At the r2SCAN level, a freestanding 0.42-nm-thick (100)-oriented thin film of titanium(III) nitride (TiN) (Fm-3m) (number of atomic layers N = 2) shows an optimized spacing between layers 1 and 2, counted from the top surface of 2.062 Å.
According to PBEsol on r2SCAN+rVV10 geometries, a free-standing (110) film of 10 cation layers cut from rock salt (Fm-3m) MgO (2×2 cell, with 7 H2O taken up on each face per 50 Å² cell) (remark: not checked against measurements; some molecules are loosely bound and turn easily; sensitive to the arrangement of H) has a vacuum-level difference ΔE_vac between the two sides (absolute value) of 0.01 eV.
At the r2SCAN with semicore states level, an In atom (bonded to 6 O at 2.12 to 2.34 Å) in amorphous InGaZnO_x (In/Ga/Zn molar ratio 5/1/3) (pristine, quenched model 1) (remark: such values missed their lab check, which had only other elements; a learned potential made the glass) shows a QCC C_Q for In-115 of -100 MHz.
According to PBEsol (partly with r2SCAN force constants) + T-matrix and Boltzmann transport, P on Ga's site in α-Ga2O3 (R-3c) (neutral, 1e20 defects/cm³, averaged over directions) (remark: the same calculation in r2SCAN missed its lab check) has a phononic thermal conductivity kph at 200 K of 21.3 W/m-K, a phononic thermal conductivity kph at 400 K of 9.93 W/m-K and a phononic thermal conductivity kph at 600 K of 6.67 W/m-K.
According to TASK on r2SCAN geometries, ZnO:H (P6₃mc) with [H] = 8.8×10²⁰ cm⁻³ (2.08% of O sites) (neutral dopant in a 3m configuration, repeated periodically, cell clamped at the dopant-free r2SCAN lattice, SO coupling ignored) (remark: not checked against measurements; another form is close in energy, and other methods may prefer it) has a ΔE_VBM (doped minus undoped, host cores aligned) of -0.033 eV, a retained spectral weight at the valence band maximum (VBM) of 91 %, a percentage contribution of hydrogen to the valence band maximum (VBM) of 0.0 %, a CBM shift upon doping, with host-core alignment of 0.089 eV, a fraction of spectral weight preserved at the conduction band edge of 97 % and a H share of the CB edge of 1.7 %.
According to RPBE//rev-vdW-DF2, the surface step SiClI2(ads) → SiClI(ads) + I(ads) on CsCl-structured RuSi(110) with mixed Ru/Si termination (remark: not checked against measurements) has a reaction energy relative to isolated adsorbed species, without coadsorbate interactions of -0.05 eV.
At the LAK + Boltzmann transport level, D022 Al3Hf(112) with 7.8 O atoms per nm², deposited at random and annealed (mean of 2 samples, 116 Å² surface cell) (remark: the same calculation in r2SCAN missed its lab check on pure metals) shows a diffusivity of surface scattering, 1 - p (0 if perfectly specular) of 0.931, a thickness-normalized surface resistivity contribution, Δρ·t per surface, thick film, current-direction average of 24.63 μΩ cm nm, a resistivity size-effect coefficient per surface, Δρ × t, thick-film limit, transport along [11-1] of 29.30 μΩ cm nm and a resistivity size-effect coefficient per surface, Δρ × t, thick-film limit, transport along [1-10] of 19.95 μΩ cm nm.
According to ωB97M-V//ωB97X-D3(BJ), gaseous GeBrI3 (name: bromotriiodogermane) has an I 5p component of the MO emptied upon vertical ionization of 100 % and a root-mean-square radius of the orbital emptied on vertical ionisation of 2.4 Å.
According to HSE06 (relaxed in HSE06), interstitial O in amorphous In-Ga-Zn-O with an In:Ga:Zn atomic ratio of 5:1:6 (site forming a peroxide in charge state 0, one O bonded to Ga (1.88 Å) and Zn (1.98 Å), the other to two Zn (1.98 and 2.01 Å), Fermi level at the CBM, relative to ½O2) (remark: a learned potential made the glass; not checked against measurements, and a related check on crystals missed; one site in one model; includes a lasting rearrangement of the glass) has a defect formation energy E^f[X^q] for q = -1 of 0.36 eV and a defect formation energy E^f[X^q] for q = -2 of -0.75 eV.
According to r2SCAN+rVV10, a substrate-free HfO2 film with a thickness of 8 cation layers, cut parallel to the (110) plane of the polar Pca21 crystal (P ∥ c, 1 × (O → 2 F) per face, 36 Å² cell) (remark: not checked against measurements) has a bond length averaged over surface fluorine atoms attached to 1 cation of 1.91 Å, an average net Bader charge of F with 1 cation neighbor at the surface of -0.70 e, an average bond length d_avg of surface F coordinated to 2 metal atoms of 2.17 Å, a mean QTAIM charge of surface F with 2 nearest-neighbour cations of -0.77 e, an average bond length d_avg of surface O coordinated to 3 metal atoms of 2.09 Å and a mean QTAIM charge of surface O with 3 nearest-neighbour cations of -1.29 e.
According to r2SCAN with HSE06 band edges, B on O's site in Si2ON2 (Cmc21) (in the growth that favours it most, with chemical potentials relative to the elements of -0.51 eV for B and -4.66 eV for O) (remark: an unsure finite-size correction; not checked against measurements) has a formation energy (charge +3, Fermi level at VBM) of 0.42 eV and a formation energy (charge -3, Fermi level at VBM) of 20.77 eV.
According to HSE06 on r2SCAN geometries, an O atom (bonded to 1 In and 3 Zn at 1.97 to 2.15 Å) (the higher in coupling of 2 such) in InGaZnO4 (amorphous, quench rate = 270 K/ps) (pristine, quenched model 1) (remark: such values missed their lab check; a learned potential made the glass; the sign means little, as η is near 1) has a C_Q(¹⁷O) of -2.03 MHz.
At the r2SCAN level, the fcc Cu(111) / AlNi-terminated Cmmm Ni5Al3(001) junction (listed from the bottom up, matched at 14:3 surface cells, strained by up to 2.5%, close-packed rows parallel) (remark: an idealized interface) shows an interface interlayer spacing, Cu below, Ni5Al3 above of 1.92 Å, a shortest Cu–Al bond across the interface of lower Cu and upper Ni5Al3 of 2.45 Å and a shortest Cu–Ni bond across the interface of lower Cu and upper Ni5Al3 of 2.39 Å.
According to rev-vdW-DF2, the reaction SiF3I* → SiF3* + I* on Si-terminated tetragonal WSi2(112) (remark: not checked against measurements) has a reaction energy relative to isolated adsorbed species, without coadsorbate interactions of -1.47 eV.
At the rev-vdW-DF2 level, CH3NC_ad → CH2NC_ad + H_ad on the (010) facet of ScSi terminated by both Sc and Si (axis lengths c < a < b) (remark: this method missed its lab check) shows an activation energy from the adsorbed reactant of 1.04 eV.
According to r2SCAN on HSE06 geometries, a C-on-O substitution in corundum (aluminium oxide) (charge +1, spin 1/2, about C1 symmetry, nucleus: O with 4 Al at 1.83 to 1.99 Å, 2.51 Å from the atom with the most spin) (remark: this charge is never the stable one) has an e²qQ/h for ¹⁷O of 2.39 MHz and a net unpaired spin inside the atomic Voronoi polyhedron of 0.061 electrons.